With r2SCAN+rVV10, we obtain for triclinic PbCl₃F₄ [P-1, #2] a calculated band gap of 0.00 eV.
Calculations on rhombohedral calcium cyanate (CaC₂O₂N₂) [R3c, #161] with HSE06 hybrid DFT yield a calculated band gap of 5.23 eV.